## C28H8F10S4 (space group No. 2)
r2SCAN+rVV10 results
me*: 1.20 m_e

## Cr4OF11 (space group P-1)
r2SCAN+U results
me*: 25.00 m_e

## YScBr3 (space group No. 12)
r2SCAN+rVV10 results
me*: 2.10 m_e

## Sr3YFe2O8 (space group No. 8)
r2SCAN+U results
me*: 0.35 m_e

## C42H24N4 (space group No. 2)
r2SCAN+rVV10 results
me*: 1.90 m_e

## La7YAl8O24 (space group No. 221)
DFT (r2SCAN) results
me*: 0.58 m_e

## C12H14O16Zn3 (space group P-1)
r2SCAN+rVV10 results
me*: 6.30 m_e

## BiRhF6 (space group R-3)
DFT (r2SCAN) results
me*: 1.10 m_e

## BiAsS3 (space group No. 62)
r2SCAN+rVV10 results
me*: 0.29 m_e

## Ac3CrN5 (space group No. 140)
DFT (r2SCAN) results
me*: 0.97 m_e

## RbVBrCl4 (space group C2/m)
r2SCAN+U+rVV10 results
me*: 28.00 m_e

## Na2SrCeTe4 (space group No. 10)
r2SCAN+rVV10 results
me*: 30.00 m_e